First-principles data

r2SCAN's bands fitted to HSE06's (with spin-orbit coupling) gives chalcopyrite AgInS$_{2}$ (temperature: 600, bands: hse06, carriers: electrons, doping: 19) an electronic band gap used (HSE06 hybrid functional, spin-orbit effects included) of 1.48 eV.
r²SCAN gives CaMg$_{4}$Sn$_{2}$ (space group P4$_{2}$/mnm) a bulk elastic modulus of 44 GPa.
r²SCAN gives the (100) surface of Ta$_{5}$Mn$_{3}$ (space group P$\bar{4}$m2) an E$_{surf}$ of 2.52 J m⁻².
r²SCAN predicts that the (111) surface of Ca$_{3}$Ge$_{2}$O$_{7}$ (space group Cmc2$_{1}$) has an E$_{surf}$ of 1.13 J m⁻².
r²SCAN predicts that the (110) surface of BeZnSn2As4 (space group I-4) has an E$_{surf}$ of 0.74 J m⁻².
MPB, on r2SCAN with the gap of HSE06 predicts that AgGa2AsSe2 (space group I-4m2) has a minimum wavelength for anomalous GVD in a waveguide of 1885 nm.
r2SCANh predicts that Sc$_{2}$Ti$_{2}$O$_{7}$ (space group P$\bar{1}$) has a net spin moment of 0.00 μB/atom.
r2SCAN, Reuss's bound at 300 K predicts that Fe5Co2 (space group R-3m) has a B$_{R}$ (300 K, r2SCAN) of 188.5 GPa.
r²SCAN gives the (001) surface of Li$_{4}$Nb$_{2}$O$_{5}$ (space group Cmmm) an E$_{surf}$ of 0.93 J m⁻².
GGA-PBEsol gives Ba$_{3}$Pd$_{2}$Au$_{3}$ (space group Cmcm) a crystal density of 9.11 g/cc, a decomposition energy (negative if stable) of 49 meV per atom and a density of states at the Fermi energy of 0.35 per eV per atom.
HSE gives Sr$_{3}$GaN$_{3}$ (space group P6$_{3}$/m) a calculated bandgap energy of 1.42 eV.
Boltzmann equation in r2SCAN+rVV10 gives In$_{2}$AlAsSe$_{3}$ (space group Cm) a κ$_{ph}$ anisotropy ratio (max/min, 300 K, r2SCAN-BTE) of 2.11, a lowest directional κ$_{L}$ at 300 K (r2SCAN, phonon BTE) of 3.33 W/m-K, a r2SCAN+vdW average phonon linewidth-to-frequency ratio at 300 K of 1.0 % and a directionally averaged lattice thermal conductivity κ$_{L}$ at 300 K from the r2SCAN phonon BTE of 4.75 W/m-K.
r2SCAN+rVV10 gives Ga$_{4}$GeSb$_{2}$S (space group I$\bar{4}$2m) a volume per atom of 25.1 Å³ per atom.
r²SCAN gives the (104) surface of Ni3RhGa4 (space group P4/mmm) (no spin) an E$_{surf}$ of 1.21 J m⁻².
r²SCAN predicts that Sr$_{2}$Rh$_{2}$Zn (space group Immm) has a net spin moment of 0.00 μB/atom.
Boltzmann equation in the hybrid HSE06 gives BaHgO$_{2}$ (space group R$\bar{3}$m) a proportion of lattice thermal conductivity due to interband phonon tunnelling at 300 K (Boltzmann transport, HSE06) of 1.81 %, a HSE06 Boltzmann-transport lattice thermal conductivity anisotropy (highest/lowest direction) at 300 K of 1.74, a LTC in the most thermally resistive direction at 300 K from the phonon Boltzmann equation at the HSE06 level of 5.68 W/m-K, an average phonon broadening relative to mode frequency at 300 K from the BTE with the HSE06 hybrid functional of 3.82 % and a directionally averaged HSE06 κ$_{L}$ at 300 K of 7.08 W/m-K.
r2SCAN with independent particles and HSE06's gap predicts that Bi$_{2}$WO$_{6}$ (space group Aea2) has an Abbe value of 22.8, a polarization anisotropy of the absorption onset of 0.26 eV, an electronic contribution to the relative permittivity at the independent-particle level of 5.28, a theoretical maximum solar cell efficiency for a film 500 nm thick of 0.2 % and an absorption coefficient at 589 nm of 0.00 per μm.
r²SCAN predicts that V4As3 (space group C2/m) has a shear modulus of 80 GPa and a Young's modulus E of 193 GPa.
r²SCAN predicts that insoluble anhydrite (CaSO$_{4}$) has a calculated bandgap energy of 6.94 eV.
r²SCAN predicts that MgHf$_{3}$N (space group Cmcm) has a volume per atom of 17.8 Å³ per atom.
HSE predicts that Sr$_{2}$O(CN$_{2}$) (space group C2/c) has a calculated bandgap energy of 4.56 eV.
phonons alone in r2SCAN, at 300 K predicts that Sc$_{3}$AlO (space group Pm$\bar{3}$m) (spin-orbit: if heavy) has an electron-phonon resistivity ρ$_{e}$-ph at T = 300 K of 31.47 μΩ-cm and a conduction-electron mean free path at 300 K calculated with r2SCAN plus any correction for spin-orbit interaction of 4.6 nm.
r2SCAN+rVV10 gives Gd$_{2}$Ni$_{2}$Cl (space group P6$_{3}$/mmc) a formation enthalpy of -0.95 eV atom⁻¹.
r²SCAN predicts that K$_{4}$MnBr$_{6}$ (space group R$\bar{3}$c) has a crystal density of 3.19 g/cc, a decomposition energy (negative if stable) of -2 meV per atom and an E$_{coh}$ per atom of 3.12 eV atom⁻¹. As measured, K4MnBr6 (R-3c) has a density of 3.18 g/cm³ (K4CdCl6 type, powder, 298 K, pycnometry and X-ray).